r2SCAN+rVV10 run on C14H8S4 (space group P2/c) finished: average Bader volume per C atom = 10.7 Å³, average Bader volume per H atom = 6.8 Å³, average Bader volume per S atom = 25.9 Å³
r2SCAN meta-GGA run on TiNbMn4 (space group R3m) finished: Nb quadrupolar coupling magnitude = 17.1 MHz, Nb NQR frequency ν_NQR (highest line) = 2.86 MHz
HSE06 hybrid DFT run on Li2NiMnTi2O8 (space group C2/m) finished: theoretical E_gap = 2.72 eV
r2SCAN meta-GGA run on BiHfIrO6 (space group P-31c) finished: magnitude of ms(Ir) with SOC = 0.68 Bohr magnetons, total spin mag. moment incl. SO coupling = 1.70 μB per formula unit